Simulation summary

r2SCAN+rVV10 run on tricarbonyl(2,3-dimethylbutadiene)ruthenium adsorbed on β-Si3N4(0001) with 6.0 F and 6.0 NH per nm², coverage 0.67 per nm², intact (remark: not checked against measurements) finished: ΔE_ads (negative means binding) = -0.64 eV
ωB97M-V//ωB97X-D3(BJ) run on gas-phase dissociation Pt(cod)⁺ → Pt + cod⁺, cod: 1,5-cyclooctadiene (remark: not checked against measurements; a ground state's spin is unsure) finished: dissociation energy D_0 = 4.92 eV
r2SCAN ΔSCF run on amorphous In-Ga-Zn-O (In:Ga:Zn = 5:1:6), In atom (with a share of the trapped electrons; neighbours O at 2.15, 2.21, 2.24 and 2.26 Å; nearest metal Zn at 2.72 Å; 4.64 Å from the defect) at an O vacancy holding one H (charge -1; as H on metal; the missing O was bonded to 1 In, 1 Ga and 2 Zn; nearest metals Zn at 1.9 Å, Ga at 1.9 Å, In at 2.2 Å, Zn at 2.3 Å and Zn at 3.4 Å) (remark: not checked against measurements; a learned potential made the glass; it may ionize in a larger cell; metals trap two of the electrons, and in HSE06 such forms are almost never as stable as charge +1; without the cell's charged background, about 0.2 eV higher per unit of positive charge) finished: ΔE_B(In 3d) with respect to the pristine-film In average = -0.59 eV
PBEsol ΔSCF on r2SCAN+rVV10 geometries run on bare RuAl(110), F atom (bonded to Al and Ru of the surface; one of 3 alike) of reacted hexafluorobutadiene (split into 3 × F (on Al and Ru) and C4F3 (on Al and Ru)), coverage 1.00 per nm² (remark: not checked against measurements; other products may be lower) finished: F 1s binding energy shift relative to F bonded to C in gas-phase C4F6 (1.35 Å from its heavy neighbor), with the adsorbate-free surface's work function added = -4.64 eV
HISS run on ZnGaInO4 in P2/m, substitutional vanadium on the Ga site, with its cations ordered, net spin 0 μB at charge +2 and 1 μB at charge +1 (remark: this method missed its lab check) finished: transition level ε(2+/+) measured from the VBM = 1.56 eV, transition level ε(2+/+) measured down from the CBM = 2.48 eV
ωB97M-V/SMD//B3LYP-D4 run on the aqueous cleavage of the Si-O bond of Si(OSiH3)3-OH (a cluster model of SiO2) by HF with H3O⁺, 3 further explicit waters, etchant at 1 mol/L, its parts already together, associative path (remark: this method missed its lab check) finished: ΔE_el(separated reactants → reactant complex) = -41.6 kJ mol⁻¹, electronic energy of TS1 (Si–F bond formation and 2 H transfers) relative to the separated reactants = -5.7 kJ mol⁻¹, relative electronic energy of the first intermediate (adduct, separated reactants = 0) = -29.6 kJ mol⁻¹, relative electronic energy of TS2 (H transfer, separated reactants as zero) = -28.1 kJ mol⁻¹, electronic energy of the adduct intermediate IM2 with respect to the separated reactants = -50.7 kJ mol⁻¹, electronic energy change from the separated reactants to transition state 3 (Si-O bond dissociation) = -37.2 kJ mol⁻¹
ωB97M-V//r2SCAN+rVV10 run on Si(100)-(2×1) surface with every surface dimer terminated by one H per atom, etch step (*Si)2(*SiH)SiH + HF(g) + NH3(g) → (*Si)2(*SiH)SiF + H2(g) + NH3(g) (HF replacing H, with NH3 as the proton's relay), 1.18 nm² cell (remark: r2SCAN+rVV10 missed its lab check on barriers; a barrierless path may exist; a higher saddle may lie on the way; the saddle covers only a later part of the step; the saddle covers only part of the step) finished: activation energy of the reverse reaction, measured from the adsorbed products = 1.29 eV
r²SCAN run on Ga9Rh2 in Pc, r2SCAN structure, axes b < a < c finished: average carrier speed at the Fermi level = 5.53 ×10⁵ m/s
r2SCAN+rVV10 run on polar orthorhombic (Pca21) ZrO2 with Lu on 6.25% of the cation sites and Ta on 6.25% of the cation sites, stress-free, one quasi-random Zr28Lu2Ta2O64 cell, uniform polarization reversal with oxygen crossing the cation planes, through Pbcm (remark: this method missed its lab check; real films switch at far lower fields) finished: intrinsic coercive field from max. dE/dP along the path, forward switching = 14.1 MV/cm, intrinsic coercive field from the maximum slope of the switching path, backward = 14.1 MV/cm
rev-vdW-DF2//r2SCAN+rVV10 run on methyl-terminated amorphous SiO2 with residual OH (2.8 Si-CH3 and 1.4 OH per nm²), a model of SiOCH, reaction O-H* + Ru(chd)(CO)3 → O-Ru(CO)3(chd·H)* (Ru(chd)(CO)3 = tricarbonyl(1,3-cyclohexadiene)ruthenium) at a full inhibitor layer of bis(dimethylamino)dimethylsilane (bound by SiMe2(NMe2)2 + H* → SiC4H12N* + C2H7N; 0.7 per nm²), 1.45 nm² cell (remark: not checked against measurements; from a constrained structure, not a true saddle; one patch of a glass that a learned potential made; the slab may have a lower form) finished: saddle-point energy relative to the isolated reactants = 2.78 eV, transition-state energy relative to the adsorbed state = 3.34 eV, transition-state destabilization by the inhibitor (positive if raised), inhibited minus uninhibited surface at their respective best sites = 2.12 eV
scalar-relativistic CCSD(T) run on two-atom system of uncharged Na and K in free space, lowest electronic state found, relative to the separate atoms (remark: not checked against measurements) finished: interatomic potential energy U(r) at r = 0.4 Å = 1008.3 eV, interatomic potential energy U(r) at r = 0.45 Å = 752.2 eV, interatomic potential energy U(r) at r = 0.5 Å = 555.4 eV, interatomic potential energy U(r) at r = 0.6 Å = 314.0 eV, interatomic potential energy U(r) at r = 0.7 Å = 190.4 eV, interatomic potential energy U(r) at r = 0.8 Å = 123.7 eV
r2SCAN-D4//ωB97X-D3(BJ) run on gaseous CoCl, name: cobalt monochloride (remark: not checked against measurements) finished: IP_ad = 8.70 eV, vertical electron affinity (VEA) = 1.54 eV, adiabatic EA = 1.57 eV, E(neutral) − E(anion) at the anion's equilibrium geometry = 1.84 eV
ωB97M-V//ωB97X-D3(BJ) run on the gas-phase dissociation Ge(OH)(OiPr)⁻ → Ge(OiPr) + OH⁻ (remark: not checked against measurements) finished: dissociation energy D_0 = 2.94 eV
r2SCAN ΔSCF on HSE06 geometries run on amorphous Al2O3 film on amorphous SiO2, O atom (bonded to 1 Si at 1.60 Å and 1 Al at 1.73 Å with an angle of 109°; 4.7 Å from the defect's centre; 0.5 Å into the amorphous Al2O3 from the interface) at an O vacancy (charge 0; 1.7 Å into the amorphous SiO2 from the interface) in a stack (remark: atoms' shifts narrowly missed their lab check; one small model of the interface) finished: O 1s chemical shift from the average binding energy in the bulk-like region of the amorphous Al2O3 in the absence of the defect = -0.52 eV
transition-state theory on rev-vdW-DF2//r2SCAN+rVV10 run on a-HfO2 slab with 6.7 surface OH per nm², reaction O-H* + HfCp2Me2 → O-Hf(C5H5)Me2* + CpH (HfCp2Me2 = bis(cyclopentadienyl)dimethylhafnium) at a full inhibitor layer of aniline (bound by aniline + OH* → C6H6N* + H2O; 4.2 per nm²), less one molecule per cell,, 1.19 nm² cell, gas at 10 Pa (remark: not checked against measurements; a surface atom is drawn up, over an unknown barrier; an unconfirmed saddle; one patch of a glass that a learned potential made; with estimated vibrations) finished: decadic logarithm of the rate coefficient in s⁻¹ for reaction out of the adsorbed state at 250 °C = -14.1
ωB97M-V//ωB97X-D3(BJ) run on gaseous Nb(O)Me⁻, anion of: methyloxoniobium (remark: a ground state's spin is unsure) finished: spin multiplicity of the lowest electronic state = 4
CCSD(T)//ωB97X-D3(BJ) run on gaseous TeF2, name: tellurium difluoride finished: adiabatic EA = 2.17 eV
LC-ωPBE-D3(BJ)/SMD//B3LYP-D4 with no outer waters run on aqueous conversion of [Ni(NH3)3(OH)(H2O)2]⁺ (octahedral, triplet) to [Ni(NH3)3(OH)]⁺ (square planar, singlet), balanced by liquid water (remark: not checked against measurements) finished: standard free energy change ΔG° at 25 °C = -5.9 kJ mol⁻¹
ωB97M-V//ωB97X-D3(BJ) run on gas-phase dissociative electron attachment e⁻ + AlMe2(iPr) → AlMe2⁻ + iPr (remark: not checked against measurements) finished: 0 K thermochemical threshold energy = 2.22 eV
transition-state theory on ωB97M-V//r2SCAN+rVV10 run on surface product of (t-BuN)2Mo(NMe2)2 + O-H* → O-Mo(N-t-Bu)2(NMe2)* + NHMe2 on a-Al2O3 with 7.2 OH sites per square nanometer, reaction Mo(NtBu)2(NMe2)* + H2 → MoH(NtBu)(NHtBu)(NMe2)*, 2.22 nm² cell, gas at 10 Pa (remark: not checked against measurements; one patch of a glass that a learned potential made; the precursor's own reaction is doubtful; the slab has a lower form; with estimated vibrations) finished: decadic logarithm of the rate coefficient in s⁻¹ for reaction out of the adsorbed state at 250 °C = -6.0
B2GP-PLYP-D3(BJ)//ωB97X-D3(BJ) run on GaHCl2 → GaCl2 + H (gas phase) (remark: not checked against measurements) finished: bond dissociation energy at 0 K = 3.21 eV
HSE06 run on 3C-SiC, Pd_Si center finished: shortest Pd–C bond length, q = -1 = 2.08 Å, Pd off-site displacement, q = -1 = 0.01 Å
ωB97X-D3(BJ) run on gaseous MoO2Cl2(py)⁻, doublet, anion of: dichlorodioxo(pyridine)molybdenum finished: zero-point energy correction = 2.721 eV
one-shot HSE06 on r2SCAN+rVV10 orbitals and geometries run on unsupported 6-cation-layer Hf0.5Zr0.5O2 (001) slab cleaved from the tetragonal P42/nmc phase, indexed on a 3.6 × 3.6 × 5.2 Å cell, Hf and Zr in alternate planes, with 1 × (O added as a peroxide) on each face per 26 Å² cell (remark: not checked against measurements; the k-mesh can miss a band edge) finished: electron affinity E_vac − E_C (bulk E_C, avg. of both faces) = 2.88 eV
ωB97M-V//ωB97X-D3(BJ) run on gaseous HO2, name: hydroperoxyl radical finished: ΔE for cation relaxation from the neutral equilibrium structure = -0.27 eV, anion relaxation energy (E_relaxed − E_neutral geometry) = -0.47 eV
r²SCAN run on amorphous In-Ga-Zn oxide (In:Ga:Zn = 1:2:1), O atom (bonded to 1 In, 1 Ga and 1 Zn; 3.23 Å from the defect) at interstitial H (charge -1; as a hydroxyl; nearest metals Ga at 2.5 Å, Ga at 2.6 Å, Ga at 2.9 Å, Ga at 3.0 Å and Zn at 3.2 Å) (remark: not checked against measurements; a learned potential made the glass; metals trap two of the electrons, and in HSE06 such forms are almost never as stable as charge +1; without the cell's charged background, about 0.2 eV higher per unit of positive charge; with the core hole its sign may differ) finished: initial-state O 1s core-level binding energy shift relative to the O average in the defect-free film = -0.27 eV, initial-state chemical shift of the O 1s XPS binding energy from the same atom's defect-free value = 0.05 eV
HSE06 ΔSCF run on amorphous SiO2 on amorphous InGaZnO4 (model 2), Si atom (bonded to 3 O at 1.63 to 1.64 Å and 1 N at 1.70 Å; bonded to the added N; 5.7 Å into the amorphous SiO2 from the interface) at an O vacancy with added NH (charge 0; 6.3 Å into the amorphous SiO2 from the interface) in a stack (remark: atoms' shifts narrowly missed their lab check; one small model of the interface; the frozen core made Si's shifts 12% too large in test molecules) finished: Si 2p chemical shift from the average binding energy in the bulk-like region of the amorphous SiO2 in the absence of the defect = -0.15 eV
ωB97X-D3(BJ) run on gaseous Ta(NtBu)H3⁻, doublet, anion of: (tert-butylimido)trihydridotantalum finished: zero-point energy correction = 3.857 eV
r²SCAN run on wurtzite AlN alloyed with Y at 16.7% of the cation sites, (0001) film at +2% biaxial strain, one quasi-random Al40Y8N48 cell (remark: not checked against measurements) finished: a-axis length = 3.293 Å, cell length c = 5.001 Å
PBEsol run on anatase-type TiO2 with Sn occupying 1 of the Ti sites in 8 formula units, (001) film at -2% biaxial strain, space group P-42m, the ideal anatase cell's axes a ≤ b (remark: the same calculation in PBEsol on the r2SCAN+rVV10 structure missed its lab check) finished: a-axis high-frequency permittivity ε_∞ = 6.32, clamped-ion permittivity along the b axis = 6.32, optical dielectric constant along the c axis = 5.81
r2SCAN+rVV10 run on coherently strained V on Ni(111) (remark: this method missed its lab check on wetting) finished: wetting energy per atom for monolayer 1 (relative to unstrained bulk metal, negative if wetting is favorable) = 0.46 eV, γ(1 ML/substrate) − γ(bare substrate), with μ_metal = E_bulk = 1.43 J/m2, cohesive energy per atom of the first monolayer on the substrate, including film–substrate bonding, vs. free atoms (positive = bound) = 4.45 eV
rev-vdW-DF2 run on the reaction Al(CH2CHCH2)(C2H5)2* → Al(C2H5)2* + CH2CHCH2* on Al/Co-terminated CoAl(110) (remark: this method missed its lab check; a bond is so stretched that an adsorbate may be little more than its pieces; the saddle has no imaginary mode on a rigid slab) finished: transition-state energy relative to the adsorbed reactant = 0.16 eV